Calculated properties

r2SCAN predicts that an In2Ga3AsSb4(100) slab in Imm2 (film thickness 8.7 Å) has an E_vac − E_VBM of 4.71 eV.